DFT results

DFT-r2SCAN predicts that Na2S2O7 [P-1] has an elastic constant (C11) of 76.1 GPa, an elastic constant (C12) of 20.3 GPa, an elastic constant (C13) of 12.6 GPa, an elastic constant (C22) of 65.9 GPa, an elastic constant (C23) of 17.0 GPa and an elastic constant (C33) of 59.1 GPa.

DFT-r2SCAN gives Y5Si4 [P21/c] an elastic constant (C11) of 153 GPa, an elastic constant (C12) of 48.4 GPa, an elastic constant (C13) of 54.8 GPa, an elastic constant (C22) of 147 GPa, an elastic constant (C23) of 49.9 GPa and an elastic constant (C33) of 101 GPa.